Computed values

## Cu$_2$SiS$_3$ (space group Cmc2$_1$, No. 36), -1% axial strain in the [100] direction
DFT-r2SCAN results
remark: without LO-TO splitting
top optical phonon: 557 cm-1

## InGa$_2$AlN$_2$As$_2$ (space group Pm, No. 6)
r2SCAN+SOC results
volume: 17.3 Å³/atom

## monoclinic HfTaS2Se2 (space group P2/m, No. 10)
r2SCAN+D3(BJ) results
density of states within about 0.4 eV of the Fermi level: 0.375 states/eV per atom

## HfCoGe (space group P4/nmm, No. 129)
DFT-PBEsol results
bulk modulus: 174 GPa

## Hg$_2$SnGeAs$_2$P$_2$ (space group C2, No. 5)
DFT-PBEsol results
bulk modulus: 64 GPa

## CaLaIrGa (space group Amm2, No. 38)
BLYP results
volume: 26.2 Å³/atom

## ZrTi$_2$InB (space group P4/mmm, No. 123)
DFT-HSE06 results
volume: 17.3 Å³/atom

## HfZrB$_2$ (space group Amm2, No. 38)
optB86b-vdW results
density of states within about 0.4 eV of the Fermi level: 0.604 states/eV per atom